Simulation summary

r2SCAN meta-GGA predicts that YGa2Al3N6 [P3m1, #156] has a computed Eg of 2.9 eV.
HSE06 hybrid DFT gives ordered Sc0.5Al0.5N [C2/m, #12] a computed Eg of 1.9 eV.
PW91 predicts that La3Ta2N3O4 [I-4m2] (-2.25% uniaxial strain along [110], other dimensions held) has a computed Eg of 0.0 eV.
PBE+rVV10L gives a 2D sheet of TaSe2 (in the MoSe2 lattice) a computed Eg of 0.0 eV.